r²SCAN-D4//rev-vdW-DF2 gives gaseous MgC4H10O in the saturated vapor over solid Mg4(OiPr)4(Me)4 (molecular solid, space group: P2/c, formula units per primitive cell: 2) (remark: the same calculation in rev-vdW-DF2 missed its lab check on differences between like compounds; melting and decomposition are ignored; this method overstates metal-organics' vapor pressures, on average over tenfold) a molar fraction at a saturation vapour pressure of 1 Torr of 9.5e-17. optB86b-vdW on r²SCAN geometries gives a Ge-for-Si substitution in Ti5Si3 (pentatitanium trisilicide) (P63/mcm) (remark: not checked against measurements) a defect formation energy of dissolved Ge, chemical potentials fixed by bulk Ge and bulk Si of 0.13 eV. harmonic transition-state theory on r²SCAN+rVV10//rev-vdW-DF2 gives the reaction CHCCHCHC* → CCHCHC* + CH* on Al-terminated Ni2Al3(10-11) (remark: the same calculation in rev-vdW-DF2 missed its lab check on barriers) a log10 k_fwd (s⁻¹) at 200 °C of 0.2, a log10 k_fwd (s⁻¹) at 300 °C of 2.5, a log10 k_fwd (s⁻¹) at 400 °C of 4.1 and a 300 °C reverse rate constant per site at unit coverages, log10(k/s⁻¹) of -6.1. RPBE predicts that Mn substituting for Co at the coincidence interface of B20 CoSi(001) with O-terminated α-quartz SiO2(0001) (one solute atom per 1.54 nm², matched at 8:7 surface cells, rotated by 0°, SiO2 strained by 2.9% and 1.8%) (remark: the same calculation in r2SCAN missed its lab check; an idealized interface, with no sites tried inside the SiO2; the partner has distorted; the host has moments that may be an artifact; the interface was relaxed in a higher electronic state; the conductor would break within itself first; the fracture surfaces are metastable; the bare oxygen-rich face may have a lower form) has a Rice-Wang change in work of separation per solute atom, solute on the CoSi fracture surface (negative if embrittling) of 0.10 eV. r²SCAN predicts that one fluorine atom introduced into the amorphous Ta50N32O18 structure (in one cell, at the most stable site, with nearby atoms Ta 2.05, Ta 2.08, O 2.69 Å away) (remark: a most stable site has a host atom moved to another place, and a lower one may have been missed; a learned potential made the glass) has a F vibrational frequency (frozen host, lowest of three modes) of 154 1/cm, a F local vibrational mode (LVM) frequency (middle of three, fixed host) of 386 1/cm and a wavenumber of the highest of three localised fluorine modes in a rigid host of 435 1/cm. optB88-vdW//rev-vdW-DF2 predicts that adsorbed SiH3Cl → adsorbed SiH3 + adsorbed Cl on Co/Si-terminated CoSi(100) bearing 1.3 iPr-amd ligands per nm² (1.56 nm² cell, iPr-amd: N,N'-diisopropylacetamidinate) (remark: the same calculation in rev-vdW-DF2 missed its lab check on clean surfaces' barriers; the barrier may be too high, as the path starts above the reactants' lowest state) has an ETS − E(separately adsorbed products) of 0.75 eV and a TS energy vs. gas-phase reactant of -1.00 eV. r²SCAN on r²SCAN+rVV10 geometries predicts that a surface Pt atom (bonded to 9 Pt, and to Hf of the adsorbate; 0.1 Å above the adsorbate-free surface's top heavy atom; one of 2 alike) beside intact adsorbed Hf(NMe2)4 on pristine Pt(111) (θ = 0.94 nm⁻²) has a Pt Bader charge (ground state) of -0.29 e and a final-state Bader charge of Pt, including the core-hole charge of -0.19 e. HSE gives Zn on In's site with added H near the interface of amorphous HfO2 on amorphous In2O3 (3.1 Å into the amorphous In2O3 from interface 1) (remark: one site in one model; its depth differs with its charge) a net spin magnetic moment in charge state 0 of 0.00 μ_B. ωB97M-V/SMD//B3LYP-D4 predicts that aqueous Sc(OH)F(H2O)-OSc(OH)2(H2O) (before any attack on the bond shown by the dash) has a Wiberg bond index (WBI) for the Sc-O bond to the departing group of 0.48, a partial charge on the central Sc from IAO population analysis of 1.51 e, a q_IAO(leaving O) of -0.85 e, an ε_HOMO of -10.914 eV and a LUMO energy (may be a diffuse state) of 0.464 eV. HSE06 on r²SCAN geometries predicts that an O atom (bonded to 3 In and 1 Zn; to 4 In without the defect; 2.43 Å from the defect) at an O vacancy holding two H (charge 0; as two H on metals; the missing O was bonded to 3 In; nearest metals In at 1.9 Å, In at 2.1 Å, In at 2.3 Å, In at 3.1 Å and Ga at 3.4 Å) in amorphous oxide with a metal composition of In:Ga:Zn = 2:1:1 (remark: such values missed their lab check; a learned potential made the glass) has a NQCC C_Q for ¹⁷O of 4.92 MHz. r²SCAN ΔSCF on r²SCAN+rVV10 geometries gives a Ta atom (in C8H24N4Ta; bonded to 4 N, and to Ge of the surface) of the adsorbed product of the step Ge-H* + Ta(NMe2)5 → Ge-Ta(NMe2)4* + HNMe2 on H-terminated Ge(100)-(2×1) (one H per dimer atom) (θ = 0.78 nm⁻²) (remark: not checked against measurements; the product may have lower forms; less sure, as electrons probably drifted into a level that the hole pulls down; less sure for a transition metal in a compound) a Ta 4f7/2 core-level binding-energy shift relative to Ta with 5 N neighbours in gaseous PDMAT of 0.41 eV and a final-state (screening) part of the Ta 4f7/2 shift (relative to Ta bonded to 5 N in gaseous Ta(NMe2)5) of -1.27 eV. r²SCAN+rVV10 on rescaled r²SCAN geometries gives interstitial O in NbC (niobium(IV) carbide) (Fm-3m) (O kicks out one C and occupies its site, O2 partial pressure of 1 bar, neglecting compound formation) (remark: not checked against measurements; the defect's cell may have distorted, which slightly raises its energy) a log₁₀ solubility of O (O/host atomic ratio) at 100 °C of -20.6, a log₁₀ solubility of O (O/host atomic ratio) at 400 °C of -12.8 and a log₁₀ solubility of O (O/host atomic ratio) at 800 °C of -9.1. rev-vdW-DF2//r²SCAN+rVV10 predicts that the reaction O-BCl2* + H2 → O-BHCl* + HCl (co-reactant's ligand exchange; following O-H* + BCl3 → O-BCl2* + HCl; the grafted B is bonded to one O of the surface) on α-cristobalite SiO2(101) slab with 4.9 single Si–OH groups per square nanometer of surface (simulation cell of area 1.63 nm²) (remark: r2SCAN+rVV10 missed its lab check on barriers) has an E_act (adsorbed reactants → TS) of 1.58 eV, a transition state energy ETS referenced to the non-interacting reactants of 1.49 eV, a reverse activation energy relative to the adsorbed products of 1.21 eV and an overall barrier Eb (biggest climb from any state to a downstream state, up to and including desorption) of 1.58 eV. r²SCAN-D4//ωB97X-D3(BJ) predicts that the gas-phase ligand exchange Al(CH3)2Cl + Si(CH3)3(N(CH3)2) → Al(N(CH3)2)(CH3)2 + SiCl(CH3)3 (remark: not checked against measurements) has an activation enthalpy at 298 K relative to the separated reactants on the singlet surface of 27.7 kJ/mol. harmonic transition-state theory on r²SCAN+rVV10//rev-vdW-DF2 predicts that the reaction Co(tmeda)Cl2* → Co(CH3N(CH3)CH2CHN(CH3)CH3)Cl2* + H* on Si-terminated CoSi2(111) precovered with 8.1 H per nm² (1.49 nm² cell, tmeda: tetramethylethylenediamine) (remark: the same calculation in rev-vdW-DF2 missed its lab check on clean surfaces' barriers; the layer has a lower arrangement that the search missed; the barrier may be too low, as DFT didn't follow the whole path; may be too fast, as any rise to the separated fragments isn't counted) has a log₁₀ of the reaction probability per gas-surface collision at 300 °C, without blocking by the layer of -3.5. LAK on r²SCAN geometries gives an O atom (bonded to 1 In and 2 Ga; 3.47 Å from the defect) at interstitial H (charge -1; as a hydroxyl; nearest metals Ga at 2.6 Å, Ga at 2.6 Å, Ga at 2.8 Å, Ga at 3.4 Å and Zn at 3.4 Å) in amorphous oxide with a metal composition of In:Ga:Zn = 2:3:1 (remark: such values missed their lab check; a learned potential made the glass; it may ionize in a larger cell; metals trap two of the electrons, and in HSE06 such forms are almost never as stable as charge +1) a NQCC C_Q for ¹⁷O of 4.79 MHz. PBEsol (partly with r²SCAN force constants) + T-matrix and Boltzmann transport predicts that Mn on Zn's site in wurtzite ZnO (P63mc) (neutral, 5 unpaired electrons, 1e20 defects/cm³) (remark: the same calculation in r2SCAN missed its lab check; leaves out scattering by the defect's spin or reorientation) has a mean phonon-defect scattering rate τ⁻¹ at 1.5 THz from the mass perturbation VM alone of 0.026 ns⁻¹, a mean phonon-defect scattering rate τ⁻¹ at 2 THz from the mass perturbation VM alone of 0.094 ns⁻¹, a mean phonon-defect scattering rate τ⁻¹ at 3 THz from the mass perturbation VM alone of 1.3 ns⁻¹ and a mean phonon-defect scattering rate τ⁻¹ at 4 THz from the mass perturbation VM alone of 2.4 ns⁻¹. HSE06 on r²SCAN geometries gives a Zn atom (bonded to 5 O; to 4 O without the defect; 3.68 Å from the defect) at an O vacancy with one H 3.6 Å away (charge -1; as H on metal; the missing O was bonded to 2 In and 1 Zn; the metals nearest to the vacant site are In at 1.6 Å, In at 2.1 Å, In at 2.2 Å, Zn at 2.6 Å and Zn at 3.1 Å) in amorphous oxide with a metal composition of In:Ga:Zn = 3:1:1 (remark: such values missed their lab check; a learned potential made the glass; it may ionize in a larger cell; metals trap two of the electrons, and in HSE06 such forms are almost never as stable as charge +1) a nuclear quadrupole coupling constant C_Q of ⁶⁷Zn of -16.0 MHz. DD-PBE0 on HSE06 geometries gives a S-for-C substitution complexed with a C-on-Si antisite in 4H-carborundum (4H polytype, charge +1, spin 1/2, on the hexagonal site of C and the quasi-cubic site of Si, about Cs symmetry, nucleus: Si with 4 C at 1.87 to 1.95 Å, 3.06 Å from the atom with the most spin, mean of 2 alike) an atomic spin population (Voronoi partitioning) of 0.016 electrons. GGA-PBEsol predicts that randomly distributed Si_Al substitutional defects in Al3Sc (scandium trialuminide) (Pm-3m) (5.8 defects per 100 lattice sites, i.e. 8% of the Al sublattice) has a density ρ of 3.13 g/cc and a volume change relative to the perfect crystal with the same number of lattice sites (uncertainty at least 0.5 percentage points) of -1.4 %. RPBE//rev-vdW-DF2 gives SiH3CH3* dissociation into SiH2CH3* and H* on Si-terminated Mo3Si(110) with 17.7 preadsorbed F atoms per nm² (A = 1.35 nm²) (remark: the surface itself rearranges; the layer rearranges into a higher form than its reference, and a lower one may exist; it binds differently on the clean surface) a transition-state energy relative to that on the clean surface, both referenced to the gas phase of 3.71 eV. r²SCAN gives In on Sn's site next to N on O's site in rutile SnO2 (P42/mnm) (charge +4, C1 symmetry, local vibrational mode: the 3rd highest of 4) (remark: its lab check passed, but had no case like this; may lie within the host's longitudinal optical band) a harmonic wavenumber of 815 1/cm and a ν̃_harm (¹⁴N → ¹⁵N at the defect's N) of 811 1/cm. r²SCAN predicts that Na on Si's site in Si2CN4 (Aea2) has a shortest Na–N bond length, q = +3 of 2.44 Å, a displacement of Na from the lattice site in charge state +3 of 3.06 Å, a shortest Na–N bond length, q = 0 of 2.42 Å, a displacement of Na from the lattice site in charge state 0 of 1.93 Å, a shortest Na–N bond length, q = -1 of 2.34 Å and a displacement of Na from the lattice site in charge state -1 of 1.53 Å. HSE predicts that monoclinic (P21/c) HfO2 with Ca on 6.25% of the cation sites and Nb on 12.5% of the cation sites (stress-free, one quasi-random Hf26Nb4Ca2O64 cell) (remark: not checked against measurements) has a computed energy gap (counting any defect levels) of 4.60 eV. HSE06 on r²SCAN geometries gives an O atom (bonded to 1 In, 1 Ga and 1 Zn; 2.59 Å from the defect) at interstitial H (charge -1; as H on metal; nearest metals In at 1.8 Å, In at 2.1 Å, Zn at 2.2 Å, Zn at 2.4 Å and Zn at 3.2 Å) in amorphous In-Ga-Zn oxide (In:Ga:Zn = 1:1:4) (remark: such values missed their lab check; a learned potential made the glass; usually not the lowest form at this charge) a NQCC C_Q for ¹⁷O of 4.07 MHz. PBEsol ΔSCF on r²SCAN+rVV10 geometries predicts that a surface O atom (bonded to 2 Zr, and to Hf of the adsorbate; 0.7 Å below the adsorbate-free surface's top heavy atom) beside the adsorbed product of the step O-Hf(NEtMe)3* + H2O → O-Hf(NEtMe)2(OH)* + HNEtMe (earlier: Hf(NEtMe)4 binds at O-H and loses NEtMe as HNEtMe) on (001)-oriented monoclinic ZrO2 after surface hydroxylation (7.5 × 10¹⁴ OH/cm² in bridging sites) (θ = 0.93 nm⁻²) (remark: its lab check passed, but had no case like this; the product may have lower forms) has an O 1s core ionization energy (relative to the vacuum level of the surface with no adsorbate, calibrated using one experimental peak) of 534.70 eV and an O 1s core-level shift with respect to the substrate line of -0.43 eV. r²SCAN gives Sn at the Ir/TaN coincidence phase boundary, (111) plane of Ir against the Ta-terminated (0001) plane of WC-type TaN (one impurity atom per 1.02 nm², near-coincidence match of 16:13 surface cells, in-plane rotation 13.9°, misfit accommodated by straining TaN 2.7% and 2.7%) (remark: not checked against measurements; an idealized interface, with no sites tried inside the TaN) a segregation energy at the most stable site, relative to a substitutional site in bulk Ir (negative = favorable segregation) of -0.41 eV. HSE06 ΔSCF on r²SCAN+rVV10 geometries predicts that an F atom (in C5H2F6O2; bonded to C; one of 6 alike) of reacted hexafluoroacetylacetone (enol) (inserted into a surface Ge-Si bond) on dimerized (100) face of Si0.5Ge0.5, each dimer carrying OH on its silicon atom and H on its germanium atom, with the OH groups zigzagging from side to side along the row (θ = 0.82 nm⁻²) (remark: its lab check passed, but had no case like this; one random arrangement of the alloy; other products may be lower) has a F 1s core ionization energy (relative to the vacuum level of the surface with no adsorbate, calibrated using one experimental peak) of 692.41 eV. PBEsol ΔSCF on r²SCAN geometries predicts that a Si atom (bonded to 4 O at 1.59 to 1.66 Å; 5.0 Å into the amorphous SiO2 from the electrode's outer plane) in a stack of amorphous SiO2 between Pt(111) electrodes (remark: atoms' shifts narrowly missed their lab check; one small model of the interface; the stack has a lower, rebuilt form; the oxide's binding energies are probably too high) has a Si 2p BE (vs. EF, calibrated to one measured line) of 102.61 eV. harmonic transition-state theory on rev-vdW-DF2 gives the cleavage of AlCl2* into AlCl* and Cl* on Al/Cu-terminated η2-CuAl(001) (setting with b shortest and a longest) (remark: this method missed its lab check on barriers) a log10 k_fwd (s⁻¹) at 200 °C of 8.9, a log10 k_fwd (s⁻¹) at 300 °C of 9.7, a log10 k_fwd (s⁻¹) at 400 °C of 10.2 and a 300 °C reverse rate constant per site at unit coverages, log10(k/s⁻¹) of 9.1. HSE06 on r²SCAN geometries gives a Zn atom (bonded to 5 O; to 4 O without the defect; 2.46 Å from the defect) at an O vacancy (charge +2; the missing O was bonded to 2 Ga and 1 Zn; nearest metals Ga at 2.0 Å, Ga at 2.3 Å, Zn at 2.5 Å, Ga at 3.1 Å and Ga at 3.4 Å) in amorphous Ga-Zn oxide (Ga:Zn = 2:1) (remark: such values missed their lab check; a learned potential made the glass; includes a lasting rearrangement of the glass) a nuclear quadrupole coupling constant C_Q of ⁶⁷Zn of -26.4 MHz. optB86b-vdW on r²SCAN geometries gives vacancy-assisted La migration in TaB2 (tantalum diboride) (P6/mmm) (substitutional on the Ta site, paired with V_Ta) (remark: not checked against measurements; activation energies built on it missed their lab check) a migration barrier within the (001) plane of 5.81 eV, an upper bound on the migration barrier for three-dimensional diffusion of 9.01 eV and a highest transition-state energy among the impurity hops, referenced to the ground-state impurity–vacancy complex of 3.97 eV.